nickel (100) surface, bare before adsorption, with 8.3 × 10¹⁴ H atoms/cm² adsorbed, periodic surface cell, 0.96 nm² in area by RPBE//r2SCAN+rVV10 (remark: its electronic state is in doubt; r2SCAN+rVV10 missed its lab check on level shifts) → electronic work function 4.86 eV, Δφ vs. the unmodified surface 0.08 eV
Ni lattice-matched in-plane to an Pd(110) substrate, overlayer coverage Θ = 1 monolayer by r2SCAN+rVV10 (remark: the slab's magnetism may be an artefact) → electronic work function (EWF) 4.40 eV, closest film–substrate contact to Pd, first film layer 2.44 Å, Bader atomic charge averaged over the first layer 0.32 e, abs(m_s) per atom in the topmost layer, Hirshfeld partitioning 1.22 μB, d-band centre of the outermost atomic layer, referenced to the Fermi energy -1.87 eV
CHC-covered Mo/Si-terminated tetragonal MoSi2(110), slab area 1.25 × 10⁻¹⁴ cm² per cell by rev-vdW-DF2 (remark: the surface itself rearranges; at best metastable in rev-vdW-DF2) → electron work function at a surface coverage of 9.6 nm⁻² 3.70 eV, Δq_Bader per adsorbate (mean, negative for electron gain) at 9.6 nm⁻² -1.02 e
SiH on Ir(211), slab area 1.09 × 10⁻¹⁴ cm² per cell by rev-vdW-DF2 (remark: at best metastable in rev-vdW-DF2; a forced packing, past saturation) → electron work function at a surface coverage of 16.4 nm⁻² 4.19 eV, Δq_Bader per adsorbate (mean, negative for electron gain) at 16.4 nm⁻² 0.73 e
adsorption layer of OH on the (021) facet of TiSi2 (C49 phase, silicon termination, cell edges a < c < b), slab area 1.36 × 10⁻¹⁴ cm² per cell by rev-vdW-DF2 (remark: the surface itself rearranges) → electron work function at a surface coverage of 9.6 nm⁻² 3.42 eV, Δq_Bader per adsorbate (mean, negative for electron gain) at 9.6 nm⁻² -0.81 e, electron work function at a surface coverage of 11.1 nm⁻² 3.35 eV, Δq_Bader per adsorbate (mean, negative for electron gain) at 11.1 nm⁻² -0.81 e, electron work function at a surface coverage of 17.7 nm⁻² 3.29 eV, Δq_Bader per adsorbate (mean, negative for electron gain) at 17.7 nm⁻² -0.81 e
nickel monoaluminide (NiAl) [Pm-3m], isolated [111] nanowire with a diameter of 1.07 nm, made, Al19Ni19 per period, 38 atoms in total by DFT (r2SCAN) (remark: this method missed its lab check on elements' work functions) → workfunction ϕ 4.75 eV
overlayer of NH on Al-terminated Al3Ta(110), slab area 1.4 × 10⁻¹⁴ cm² per cell by rev-vdW-DF2 (remark: the surface itself rearranges) → electron work function at a surface coverage of 10.8 nm⁻² 3.29 eV, electron work function at a surface coverage of 12.9 nm⁻² 3.20 eV, electron work function at a surface coverage of 15.1 nm⁻² 3.44 eV, Δq_Bader per adsorbate (mean, negative for electron gain) at 15.1 nm⁻² -1.56 e
molybdenum (110) surface, bare before adsorption, with 4.8 × 10¹⁴ H atoms/cm² adsorbed, periodic surface cell, 0.84 nm² in area by RPBE//r2SCAN+rVV10 (remark: r2SCAN+rVV10 missed its lab check on level shifts) → electronic work function 4.41 eV, Δφ vs. the unmodified surface 0.02 eV
pseudomorphic Ti on Pt(100), 1 monolayer by r2SCAN+rVV10 → electronic work function (EWF) 3.67 eV, closest film–substrate contact to Pt, first film layer 2.64 Å, Bader atomic charge averaged over the first layer 0.88 e, abs(m_s) per atom in the topmost layer, Hirshfeld partitioning 1.76 μB, d-band centre of the outermost atomic layer, referenced to the Fermi energy 0.82 eV
BH on Rh(211), slab area 1.07 × 10⁻¹⁴ cm² per cell by rev-vdW-DF2 → electron work function at a surface coverage of 0.9 nm⁻² 5.21 eV, Δq_Bader per adsorbate (mean, negative for electron gain) at 0.9 nm⁻² 0.15 e, electron work function at a surface coverage of 3.7 nm⁻² 5.31 eV, Δq_Bader per adsorbate (mean, negative for electron gain) at 3.7 nm⁻² 0.12 e, electron work function at a surface coverage of 5.6 nm⁻² 5.38 eV, Δq_Bader per adsorbate (mean, negative for electron gain) at 5.6 nm⁻² 0.12 e
Co [P63/mmc], free-standing 0.56 nm diameter [10-10] nanowire, 10 atoms per repeat by r2SCAN on rescaled PBEsol geometries (remark: this method missed its lab check on elements' work functions) → workfunction ϕ 4.27 eV
an adlayer of atomic Al on Pt(111), 1.29 nm² cell by rev-vdW-DF2 → electron work function at a surface coverage of 7.0 nm⁻² 4.34 eV, Δq_Bader per adsorbate (mean, negative for electron gain) at 7.0 nm⁻² 1.33 e, electron work function at a surface coverage of 9.3 nm⁻² 4.57 eV, Δq_Bader per adsorbate (mean, negative for electron gain) at 9.3 nm⁻² 1.15 e, electron work function at a surface coverage of 11.7 nm⁻² 4.66 eV, Δq_Bader per adsorbate (mean, negative for electron gain) at 11.7 nm⁻² 1.04 e
pseudomorphic Re on V(100), 1 monolayer by r2SCAN+rVV10 (remark: the slab's magnetism may be an artefact) → electronic work function (EWF) 4.28 eV, closest film–substrate contact to V, first film layer 2.47 Å, Bader atomic charge averaged over the first layer -0.81 e, abs(m_s) per atom in the topmost layer, Hirshfeld partitioning 0.01 μB, d-band centre of the outermost atomic layer, referenced to the Fermi energy -0.40 eV
Cp-covered Co/Si-terminated CoSi2(110), slab area 1.62 × 10⁻¹⁴ cm² per cell by rev-vdW-DF2 (remark: the surface itself rearranges) → electron work function at a surface coverage of 3.1 nm⁻² 3.55 eV, Δq_Bader per adsorbate (mean, negative for electron gain) at 3.1 nm⁻² -1.65 e
Ni lattice-matched in-plane to an V(110) substrate, overlayer coverage Θ = 1 monolayer by r2SCAN+rVV10 (remark: the slab's magnetism may be an artefact) → electronic work function (EWF) 4.27 eV, closest film–substrate contact to V, first film layer 2.36 Å, Bader atomic charge averaged over the first layer -0.42 e, abs(m_s) per atom in the topmost layer, Hirshfeld partitioning 0.01 μB, d-band centre of the outermost atomic layer, referenced to the Fermi energy -1.48 eV
an adlayer of SiCl on Ru(0001), 1.02 nm² cell by rev-vdW-DF2 → electron work function at a surface coverage of 10.8 nm⁻² 4.90 eV, Δq_Bader per adsorbate (mean, negative for electron gain) at 10.8 nm⁻² 0.46 e
Os lattice-matched in-plane to an Fe(100) substrate, 3 monolayers by r2SCAN+rVV10 → electronic work function (EWF) 5.11 eV, closest film–substrate contact to Fe, first film layer 2.53 Å, Bader atomic charge averaged over the first layer -0.36 e, abs(m_s) per atom in the topmost layer, Hirshfeld partitioning 0.73 μB, d-band centre of the outermost atomic layer, referenced to the Fermi energy -1.51 eV
niobium (Nb) [Im-3m], isolated [110] nanowire with a diameter of 1.09 nm, made, 24 atoms/cell by DFT (r2SCAN) (remark: this method missed its lab check on elements' work functions; magnetic here, unlike the bulk, perhaps spuriously) → workfunction ϕ 3.58 eV
bare (100) face of TiN, full inhibitor layer of isopropanol (bound by iPrOH → C3H7O* + ½ H2), surface cell area 1.78 nm², 5.0 molecules nm⁻² by r2SCAN+rVV10 (remark: its electronic state is in doubt) → vacuum level relative to the Fermi level, E_vac − E_F 2.89 eV
tantalum (Ta) [Im-3m], unsupported (110) film with a thickness of 0.23 nm, made, 1 ML thick by PBEsol on rescaled r2SCAN geometries (remark: this method missed its lab check on elements' work functions) → workfunction ϕ 4.89 eV
W [Im-3m], free-standing 0.6 nm diameter [110] nanowire, 8 atoms per repeat by DFT (r2SCAN) (remark: this method missed its lab check on elements' work functions; magnetic here, unlike the bulk, perhaps spuriously) → workfunction ϕ 4.23 eV
adlayer of atomic O on Si-terminated IrSi(011) (axes b < a < c), slab area 1.57 × 10⁻¹⁴ cm² per cell by rev-vdW-DF2 (remark: the surface itself rearranges; at best metastable in rev-vdW-DF2; may be far too high, as forms that rebuild the surface were set aside) → electron work function at a surface coverage of 12.7 nm⁻² 6.59 eV, Δq_Bader per adsorbate (mean, negative for electron gain) at 12.7 nm⁻² -1.33 e, electron work function at a surface coverage of 13.3 nm⁻² 6.57 eV, Δq_Bader per adsorbate (mean, negative for electron gain) at 13.3 nm⁻² -1.34 e, electron work function at a surface coverage of 15.3 nm⁻² 6.22 eV, Δq_Bader per adsorbate (mean, negative for electron gain) at 15.3 nm⁻² -1.30 e
zirconium nitride (ZrN) [Fm-3m], unsupported (100) film with a thickness of 1.15 nm, made, 5 ML thick by RPBE on rescaled r2SCAN geometries (remark: this method missed its lab check on elements' work functions) → workfunction ϕ 2.17 eV
overlayer of N(CH3)3 on Al-terminated RuAl(100), slab area 1.07 × 10⁻¹⁴ cm² per cell by rev-vdW-DF2 → electron work function at a surface coverage of 0.9 nm⁻² 2.51 eV, Δq_Bader per adsorbate (mean, negative for electron gain) at 0.9 nm⁻² -0.15 e, electron work function at a surface coverage of 1.9 nm⁻² 1.98 eV, Δq_Bader per adsorbate (mean, negative for electron gain) at 1.9 nm⁻² -0.18 e, electron work function at a surface coverage of 2.8 nm⁻² 1.77 eV, Δq_Bader per adsorbate (mean, negative for electron gain) at 2.8 nm⁻² -0.20 e